- PbFCl-type BiOBr, temperature: 300, carriers: electrons, doping: 19: r2SCAN electron drift mobility along the second-best axis at room temperature from AMSET 39 cm2/V·s, polar optical phonon (POP) fraction of intrinsic electron scattering at room temperature 98 %, intrinsic electron–polar-phonon scattering rate at room temperature 138.9 per ps, AMSET-calculated mobility at room temperature for an electron concentration of 10¹⁹ cm⁻³ 56 cm2/V·s, electrical conductivity at an electron concentration of 10¹⁹ cm⁻³ and 300 K (AMSET) 89 S/cm, zT_max (n-type, 300 K, assumed κ_lat) 0.14